First-principles data

[r²SCAN+U] LiMn(CO3)2 (#2): bulk modulus K = 74 GPa
[r2SCAN] NiAgSn2 (#164), neutral V_Sn, Sn-rich: formation enthalpy = 2.02 eV